First-principles data

Crystal & Symmetry & System & Functional & Remark & Result \\
\hline
Si-I & - & Se$_{Si}$-Bi$_{Si}$ complex, charge 0, spin 1/2, about C3v symmetry, nucleus: Si with 4 Si at 2.35 to 2.36 Å, 3.85 Å from the atom with the most spin, mean of 3 alike & PBEsol on HSE06 geometries & probably depends on the cell's size & net spin on the atom (in its Voronoi cell) 0.010 electrons \\
van der Waals bilayer of WSSe in AbA BcB registry with the Se sides of its two Se-W-S layers facing each other & - & under -2% biaxial strain, stacking listed bottom to top, anions in uppercase & HSE06 on r²SCAN+rVV10 geometries & not checked against measurements & valence band maximum relative to the vacuum above (at K) -6.129 eV; share of the valence band maximum on layer 1 from the bottom 1 %; share of the valence band maximum on layer 2 from the bottom 99 %; conduction band minimum relative to the vacuum above (at 0.53 of the way from Γ to K) -4.078 eV; share of the conduction band minimum on layer 1 from the bottom 55 %; share of the conduction band minimum on layer 2 from the bottom 45 % \\
one Ca atom inserted into a silicon-rich a-SiN:H network containing 13% hydrogen & - & net charge 0, mean of the cells & PBEsol on r²SCAN geometries & not checked against measurements; the glass is a bond-switching model; charge or spin leaves the guest in some cells; a lower path may be missing & barrier to migrate 10 Å from its lowest site 2.20 eV \\
α-quartz SiO2 & P3221 & S on O's site next to Zr on Si's site, charge +1, spin 1/2, about C1 symmetry, nucleus: S with 1 Si at 2.13 Å and 1 Zr at 2.75 Å, part of the defect and with the most spin & HSE & - & quadrupole coupling eQVzz/h of ³³S -39.7 MHz; field-gradient asymmetry η 0.77; net spin on the atom (in its Voronoi cell) 0.873 electrons; net s spin on the atom (in its PAW sphere) 0.017 electrons; net p spin on the atom (in its PAW sphere) 0.523 electrons; net d spin on the atom (in its PAW sphere) 0.001 electrons \\
amorphous InZnO_x (In/Zn = 1/3) & - & Zn atom (bonded to 4 O; 3.00 Å from the defect) at an O vacancy with one H 3.4 Å away (charge -1; as H on metal; the missing O was bonded to 3 In and 1 Zn; the metals nearest to the vacant site are In at 1.7 Å, Zn at 2.0 Å, Zn at 2.2 Å, Zn at 2.7 Å and Zn at 3.0 Å) & LAK on r²SCAN geometries & such values missed their lab check; a learned potential made the glass; it may ionize in a larger cell; metals trap two of the electrons, and in HSE06 such forms are almost never as stable as charge +1 & quadrupole coupling C_Q of ⁶⁷Zn -20.9 MHz \\
α-GaN & - & V$_{Ga}$-Ca$_{Ga}$ complex, N↑ − N↓ equivalent to 2 μB at q = +2 and 1 μB at q = +1 & DD-r²SCAN & the same atoms are lower as another defect & transition level above valence band (+2/+1) 0.71 eV; transition level below conduction band (+2/+1) 2.98 eV \\
Co at the grain boundary of a Σ3 (112)[1$\bar{1}$0] symmetric tilt bicrystal of fcc Cu & - & substitutional solute on the Cu site, 3.19 atoms nm⁻² & LDA & the solute's site lies off the boundary plane & magnetic moment of the Co solute 1.13 μB \\
reaction Ru(C6H6)(tmm)* → Ru(tmm)* + C6H6* on Ru(0001) precovered with 7.5 NH per nm² & - & 1.59 nm² cell, tmm: trimethylenemethane & optB88-vdW//rev-vdW-DF2 & the same calculation in rev-vdW-DF2 missed its lab check on clean surfaces' barriers; the layer has a lower arrangement that the search missed; the path may rise further; any barrier to entering the layer is left out; only an estimate, as no saddle converged & energy of the transition state relative to the gas-phase reactant 0.20 eV \\
the reaction CHC(O)CCHO* + O* → CC(O)CCHO* + OH* on Ir(100) & - & - & RPBE//rev-vdW-DF2 & not checked against measurements & reaction energy (each species adsorbed separately) 0.27 eV \\
(110)-oriented rock-salt MgO/ZnO superlattice & - & 3/1 cation-layer stacking, stress-free & LDA & not checked against measurements & energy relative to 0.75 rock-salt MgO + 0.25 wurtzite ZnO 44.5 meV per formula unit \\
Ruddlesden-Popper Sr$_{3}$Ti$_{2}$O$_{7}$ supercell (2 f.u.) containing 2 La and 2 Na on the Sr sublattice & - & lowest arrangement found, stress-free, space group Cc, the ideal Ruddlesden-Popper cell's axes a ≤ b, single domain at 0 K and fixed strain & r²SCAN+rVV10 with PBEsol's Born charges and ε∞ & this method missed its lab check; the cell is polar, so this may be a frozen ferroelectric's response; its force constants are noisier than usual & polarization induced by 1 MV/cm (along a, in the softer sense) 6.43 μC/cm²; energy density stored at 1 MV/cm (along a, in the softer sense) 3.08 J/cm³ \\
In–N bond cleavage in InF$_{2}$(H$_{2}$O)-NHIn(OH)$_{2}$(H$_{2}$O) (a cluster model of InN) by HF in aqueous solution & - & 3 additional explicit water molecules, 1 M etchant, pathway in which the metal first binds the incoming group & LC-ωPBE-D3(BJ)/SMD//B3LYP-D4 & this method missed its lab check; the change with temperature is unreliable; the metal has fewer neighbors than in many solids, so may react far more easily than its film; the metal may hold too few waters; ωB97M-V's barriers on metals are below measured ones; forms with a further bridge, which can be much lower, were left out & log10 of the Eyring rate per bond in s⁻¹ (80 °C, 1 mol/L of etchant) 1.1 \\
Pd 2-atom cluster supported on TiN(111) with a complete F layer occupying the next layer of N sites & - & - & r²SCAN+rVV10 & an idealized termination; this method missed its lab check; reactions weren't searched for, so a lower one may exist & energy of a form that breaks surface bonds, relative to the lowest intact form -1.95 eV \\
HfZrO4 & Pc & C on O's site next to Y on Hf's site, polar orthorhombic phase, Hf and Zr in alternate (001) planes, charge -1, at a 4-fold site of O, C1 symmetry, local vibrational mode: the only one, an asymmetric Zr-C-Hf stretch & RPBE at r²SCAN's lattice & its lab check passed, but had no case like this & harmonic wavenumber 834 cm-1 \\
GaP (F-43m) with C on 6.25% of the P sites (1.5×10²¹ cm⁻³) & - & periodic array of neutral dopants, at the undoped r2SCAN lattice, no spin-orbit coupling & LAK on r²SCAN geometries & not checked against measurements & Fermi level below the valence band edge (undoped host with as many holes in rigid bands) 0.324 eV; density of states at the Fermi level (undoped host with as many holes in rigid bands) 7.6e+21 per eV per cm³ \\
O_i in the interfacial region of SiO$_{2}$ on Si(111) & - & 0.6 Å deep in the Si from interface 1, bonds to 2 Si at charge 0 vs. 2 Si at charge -2 & TASK & one site in one model; one charge is only metastable; its rebonding leaves an atom further out short of a bond; the same calculation in HSE06 missed its lab check & transition level above valence band of Si (0/-1) 3.63 eV \\
uncovered (110) face of molybdenum & - & band of the symmetric C-H stretch of CH3 bonded to O (one mode per cell) at the reacting site before the step OMe* + H* → MeOH (earlier: MeOH dissociates at a bond to H), A$_{cell}$ = 1.1 nm² & GGA-PBEsol & such values missed their lab check in r2SCAN+rVV10 & harmonic wavenumber 2931 cm-1 \\
W substituted at the Mo position in non-crystalline Mo$_{2}$C & - & average over sites & r²SCAN & not checked against measurements; a learned potential made the glass; sites were chosen for an easy hop of the host's atom & binding energy to a neighbouring Mo vacancy (positive if they attract) -0.03 eV; barrier to hop into a neighbouring Mo vacancy 1.04 eV; activation energy of the vacancy hop relative to Mo's own (barrier difference less binding) 0.21 eV \\
amorphous GaZnO_x (Ga/Zn = 1/5) & - & O atom (neighbours Zn at 2.00 Å (which has 4 O), Zn at 2.01 Å (4 O), Zn at 2.03 Å (4 O), Zn at 2.07 Å (4 O)), no defects, quench #1, broadening = 1 eV, energy calibrated to expt. ZnO peak & r²SCAN with a full core hole & such values missed their lab check; a learned potential made the glass & onset of the O K-edge absorption (where the cross-section reaches 0.25 Mb) 531.63 eV; centroid of the O K-edge absorption (over 528 to 548 eV) 538.48 eV; peak energy of the O K-edge absorption (1st of 2 peaks) 534.2 eV; peak energy of the O K-edge absorption (2nd of 2 peaks) 537.4 eV \\
Nb_5 cluster on 1L-WS$_{2}$ & - & adsorbed without reacting with the surface & rev-vdW-DF2 & the same calculation in r2SCAN+rVV10 missed its lab check; the flat form isn't level & energy of the heaped or upright form less the flat-lying form -1.58 eV \\
TaSi$_{2}$ & P6$_{2}$22 & vacancy-assisted vanadium migration, substitutional on the Ta site, paired with a Ta vacancy, chemical potentials limited by the elemental phases or spontaneous vacancy formation, competing compounds neglected & r²SCAN & this method missed its lab check; an upper bound; diffusion in real samples may be far faster & activation energy of diffusion with equilibrium vacancies (Ta-rich) 9.04 eV; activation energy of diffusion with equilibrium vacancies (Si-rich) 7.66 eV \\
elementary step CH$_{3}$NH* → CH$_{3}$N* + H* at the Al/Ru-terminated (110) surface of RuAl & - & - & rev-vdW-DF2 & this method missed its lab check & activation barrier from the adsorbed reactant 0.62 eV \\
a-InGaZnO$_{4}$ surface at a coverage of 6.9 OH/nm² & - & band of the Si-O stretch of O bonded to Ga and Si (mixed with the Ga-O stretch of O bonded to Ga and Si; 2 modes per cell) at the reacting site after the step O-H* + O-SiMe2(NMe2)* → (O)2SiMe2* + HNMe2 (earlier: SiMe2(NMe2)2 binds at O-H and loses NMe2 as HNMe2), A$_{cell}$ = 1.2 nm² & rev-vdW-DF2 & not checked against measurements; one small patch, and a learned potential made the glass; the product may have lower forms & infrared intensity (per cell, field normal to the surface) 140 km/mol \\
C/Ta(100) (single adatom) & - & - & transition-state theory on RPBE with r²SCAN+rVV10's prefactor & the same calculation in r2SCAN+rVV10 missed its lab check on barriers & rate per path of hopping in the easiest direction (25 °C) 3.1e-18 s⁻¹; rate per path of hopping in the easiest direction (100 °C) 4.2e-12 s⁻¹; rate per path of hopping in the easiest direction (250 °C) 4.2e-05 s⁻¹; rate per path of hopping in the easiest direction (400 °C) 0.32 s⁻¹ \\
Cu(dmap)2 adsorbed on Al-terminated θ-CuAl2(001) precovered with 3.8 CH3 per nm² & - & 1.83 nm² cell, dmap: 1-dimethylamino-2-propoxide & r²SCAN+rVV10//rev-vdW-DF2 & the same calculation in rev-vdW-DF2 missed its lab check on clean surfaces; the surface itself rearranges; the layer rearranges into a higher form than its reference, and a lower one may exist; a pose with a barely broken bond is lower; an adsorbed state may be short-lived; a bond is so stretched that an adsorbate may be little more than its pieces; the search may have missed a lower arrangement of the layer; the clean surface was searched harder than the layer & change in adsorption energy from the clean surface (positive if weaker) 0.17 eV \\
reaction Co(EtCp)2* → Co(cyclo[C(CHCH3)CHCHCHCH])(EtCp)* + H* on Si-terminated CoSi2(111) precovered with 8.1 H per nm² & - & lateral cell area: 1.49 nm² & RPBE//rev-vdW-DF2 & the layer has a lower arrangement that the search missed & activation barrier from the adsorbed reactant 1.34 eV \\
amorphous InGaO_x (In/Ga = 2/1) & - & O atom (bonded to 2 In and 2 Ga; 3.76 Å from the defect) at an O vacancy (charge +2; the missing O was bonded to 2 In and 1 Ga; nearest metals Ga at 2.0 Å, In at 2.2 Å, In at 2.6 Å, In at 3.0 Å and Ga at 3.4 Å) & r²SCAN & such values missed their lab check; a learned potential made the glass & quadrupole coupling C_Q of ¹⁷O 3.90 MHz; field-gradient asymmetry η 0.74 \\
wurtzite AlN & - & H$_{i}$-Ga$_{Al}$ complex, charge 0, spin 1/2, about Cs symmetry, nucleus: Al with 4 N at 1.90 to 1.92 Å and 1 H at 1.97 Å, 1.97 Å from the atom with the most spin, mean of 2 alike & HSE & this charge is never the stable one; the isotropic part lacks core polarization & isotropic ²⁷Al hyperfine coupling a -13.2 MHz; axial ²⁷Al hyperfine coupling b (A∥ = a + 2b) 1.35 MHz \\
ZrN & Fm$\bar{3}$m & P bound to the N vacancy, P coordinated by 6 Zr, vacancy formation energy included, P referenced to P2 gas and removed N to elemental N & r²SCAN+rVV10 on rescaled r²SCAN geometries & not checked against measurements & solution energy (without zero-point energy) 2.35 eV; solution energy (with zero-point energy from r2SCAN) 2.41 eV \\
TiSi & Pnma & dissolved Os, rich limits set by the pure elements or spontaneous vacancies, ignoring other compounds & r²SCAN & not checked against measurements & equilibrium activation energy of diffusion as an interstitial, from its most stable site (Ti-rich) 5.62 eV; equilibrium activation energy of diffusion as an interstitial, from its most stable site (Si-rich) 5.18 eV \\
F⁻ attack on a TaO(OH)$_{2}$-OTaO(OH)$_{2}$ cluster representing Ta$_{2}$O$_{5}$ with Ta–O bond rupture in aqueous medium & - & alternative path (not the lowest found) with the incoming ligand adding to the metal first, 3 extra explicit waters, 1 M etchant & LC-ωPBE-D3(BJ)/SMD//B3LYP-D4 & this method missed its lab check; the metal has fewer neighbors than in many solids, so may react far more easily than its film; the metal may hold too few waters; ωB97M-V's barriers on metals are below measured ones; forms with a further bridge, which can be much lower, were left out & Gibbs energy barrier at 25 °C (largest rise from the reactants or any minimum reached first) 70.6 kJ/mol \\
charge-compensated Tb-doped tetragonal HfO$_{2}$ (P42/nmc) with Tb on 6.25% of cation sites and vacancies on 1.56% of O sites & - & σ = 0, single SQS configuration, Hf$_{30}$Tb$_{2}$O$_{63}$ & HSE06 on r²SCAN+rVV10 geometries & not checked against measurements; 4f levels left out & highest filled level relative to the polar Pca21 phase's (aligned at the anions) -0.11 eV; lowest empty level relative to the polar Pca21 phase's (aligned at the anions) 1.1 eV \\